Simulation summary

| Crystal | Symmetry | Case | Theory | Remark | Static permittivity | measured |
|---|---|---|---|---|---|---|
| Ge<sub>3</sub>SiO<sub>8</sub> | Cmmm, no. 65 | (001) biaxial strain, ε<sub>∥</sub> = +3%, ε<sub>⊥</sub> = 0 | DFT-PBEsol | - | 17.8 | - |
| silver tetraiodomercurate(II) (Ag<sub>2</sub>HgI<sub>4</sub>) | I-4, no. 82 | +2.4% isotropic strain within the (001) plane | DFT-PBEsol | doubtful | 9.1 | - |
| magnesium zinc oxide Mg<sub>2</sub>ZnO<sub>3</sub> | P-3m1, no. 164 | ε_[0001] = -1.6%, uniaxial | DFT (r2SCAN) | - | 13.0 | - |
| GeSiO4 | I-4 | +2.25% biaxial strain in the (001) plane, other dimensions held | DFT-PBE | - | 4.5 | - |
| scandium aluminum nitride ScAl<sub>5</sub>N<sub>6</sub> | C2/m, no. 12 | ε_[010] = -1%, uniaxial | DFT-PBEsol | - | 23.1 | - |
| lithium nickel hydride Li<sub>2</sub>NiH<sub>4</sub> | I4/mmm, no. 139 | - | DFT-PBEsol | doubtful | 10.2 | - |
| MoSeTe | P6<sub>3</sub>mc, no. 186 | -0.5% isotropic strain within the (0001) plane | PBE+D3(BJ) | - | 17.7 | - |
| spinel Y<sub>2</sub>CdS<sub>4</sub> | Fd-3m, no. 227 | +1.5% isotropic strain within the (001) plane | DFT-PBEsol | doubtful | 14.6 | - |
| gallium(III) nitride (GaN) | - | - | DFT-PBE | - | 10.9 | static permittivity 9 (wurtzite) |
| titania (TiO<sub>2</sub>) | Pnma, no. 62 | - | DFT-PBEsol | - | 13.1 | TiO2 (rutile, P42/mnm): static permittivity 173 (single crystal, along the principal crystal axis) |
| TiPtSi | F-43m | +1% uniaxial strain along [001], other dimensions held | DFT-PBE | - | 23.7 | - |
| HAlO<sub>2</sub> | Pmn2<sub>1</sub>, no. 31 | - | DFT (r2SCAN) | - | 9.3 | - |